First-principles data

Calculations on N on O's site near the interface of SiO2 on the polar faces of GaN (1.2 Å into the amorphous SiO2 from interface 2, the N face, (000-1), of GaN against SiO2, at a site bonded to 2 Si) with HSE (remark: one site in one model; one charge is only metastable; includes a wider rearrangement of the stack; not converged with the cell's size; this method missed its lab check; includes rebonding) yield a vertical charge transition level above the GaN VBM (charge +3 → +2) of 0.79 eV, a reorganisation energy released in charge state +2 after vertical charge transition from +3 of 1.46 eV and a mass-weighted atomic displacement on charge capture or emission, ΔQ (+3/+2) of 3.2 amu^½ Å.
Calculations on an Al vacancy near the interface of pseudomorphic Al0.25Ga0.75N on GaN(0001) (6.1 Å into the Al0.25Ga0.75N from interface 2, the N face, (000-1), of GaN against Al0.25Ga0.75N, at a site bonded to 4 N) with HSE (remark: one site in one model; this method missed its lab check; includes rebonding) yield a vertical charge transition level above the GaN VBM (charge -2 → -3) of 2.84 eV, a reorganisation energy released in charge state -3 after vertical charge transition from -2 of 0.79 eV, a vertical charge transition level above the GaN VBM (charge -3 → -2) of 1.45 eV, a reorganisation energy released in charge state -2 after vertical charge transition from -3 of 0.60 eV and a mass-weighted atomic displacement on charge capture or emission, ΔQ (-2/-3) of 2.9 amu^½ Å.